Computed values

Crystal	Method	Remark	low-frequency dielectric constant
amorphous silicon lanthanum oxynitride (La/(Si+La) = 0.27, N/(N+O) = 0.71)	r2SCAN	a learned potential made the glass	13.6
amorphous Al0.63B0.31Si0.06O1.53	r2SCAN	a learned potential made the glass	6.61
amorphous Te0.42Se0.36Si0.14Ge0.08	r2SCAN	a learned potential made the glass	11.1
amorphous Si0.65Al0.35O1.82	r2SCAN	a learned potential made the glass	4.57